{"formula": "La2Ir3Ga", "sg": "R-3m", "case": "Pd-for-Ir substitution (PdIr), 1-in-12 replacement", "xc": "HSE06", "density of states within about 0.4 eV of the Fermi level [states/eV per atom]": 0.386}
{"formula": "TiMoSeTe3", "sg": "P-1", "case": "neutral Cu interstitial defect (Cu_i), supercell of 24 atoms", "xc": "BEEF-vdW", "remark": "doubtful: the average over energy may be far from the value at the Fermi level itself, and can even change the other way", "density of states within about 0.4 eV of the Fermi level [states/eV per atom]": 0.557}
{"formula": "Sr5Ir3O12", "sg": "P-62m", "case": "Pt-for-Ir substitution (PtIr), 1-in-6 replacement", "xc": "r2SCAN", "density of states within about 0.4 eV of the Fermi level [states/eV per atom]": 0.491}
{"formula": "BaSi2", "sg": "P6/mmm", "case": "Au-for-Si substitution (AuSi), with 12.5% gold", "xc": "optB88-vdW", "density of states within about 0.4 eV of the Fermi level [states/eV per atom]": 0.426}